Calculated properties

According to PBEsol, Re2Ba6N6O [R-3] (+1.6% biaxial strain in the (0001) plane) (remark: doubtful) has a DOS near EF (about ±0.4 eV) of 0.503 states/eV per atom.
At the GW (G0W0@r2SCAN) level, HHgOF [Pmn21] shows a calculated smallest direct gap of 1.852 eV.
At the rVV10 level, C6H9BrN2S2 [C2/c] (remark: doubtful) shows a harmonic average of the effective mass of holes over crystal directions of 8.523 m0.
According to r2SCAN, BaNa2GeSSe3 [Cmm2] has an average volume per atom of 27 Å³/atom.
At the r2SCAN-L level, AlFe2Cr [F-43m] shows an average volume per atom of 12 Å³/atom.
At the PBEsol level, Pt3FeY2Si4 [P-4m2] shows an average volume per atom of 16 Å³/atom.
At the OFR2 level, CuSrSBr [P4/nmm] shows a ΔHf of -1.3 eV atom⁻¹.
At the r2SCAN level, CrLiKO4 [I-4] (+1% biaxial strain in the (001) plane) shows a calculated smallest direct gap of 3.213 eV.
At the SCAN+rVV10 level, Sn2GeSiP4 [I-4] shows a DOS near EF (about ±0.2 eV) of 0.143 states/eV per atom.
According to optB86b-vdW, Al12PtCu [R-3] has a DOS near EF (about ±0.4 eV) of 0.370 states/eV per atom.
At the MACE-MPA-0 (machine-learned potential) level, GaIn4Sb2As3 [Cm] (+1% biaxial strain in the (100) plane) shows an average volume per atom of 31 Å³/atom.
According to r2SCAN+rVV10, CdSnSeTe [R3m] has an average volume per atom of 27 Å³/atom.